Simulation summary

| Compound | System | Method | Remark | pre-reaction adsorption energy, negative when bound [eV] | E(separated products) − E(separated reactants) [eV] | E(separated products, best site found) − E(separated reactants) [eV] | Reaction energy ΔE, separated reactants → adsorbed products (before desorption) [eV] | Desorption energy of the gas-phase product [eV] |
|---|---|---|---|---|---|---|---|---|
| α-cristobalite SiO2(101) with single silanols (one OH per surface Si) at 4.9 per nm² | reaction O-H* + CoCl2(tmeda) → O-CoCl(tmeda)* + HCl (first ligand exchange; tmeda = tetramethylethylenediamine), 1.63 nm² slab cell | r2SCAN+rVV10 | not checked against measurements | -1.26 | -0.06 | -0.21 | -0.28 | 0.22 |